Task: estimate the HSE06 result for trigonal diniobium carbide (Nb2C) (P-3m1) (remark: without LO-TO splitting).
Answer: ω_max(Γ) 643 cm⁻¹